Simulation summary

Within r2SCAN with spin-orbit coupling, PbSnI<sub>4</sub> (Pmm2) is found to have a valley splitting Δ<sub>v</sub> of the valence band edge at the r²SCAN level of 0.000 meV.